DFT results

formula; case; theory; remark; enthalpy of mixing from the two-dimensional end members MgSnBr₆ and MgSnI₆ of the same structure type [meV atom⁻¹]
MgSnIBr₅; 2D form; DFT (PBE); doubtful: the cell and its end members may not have kept one structure; 1.918